crystal; space group; case; method; surface energy [J/m²]
YMoN3; Ama2; (100) surface, 5.6 Å film; GGA-PBEsol; 1.42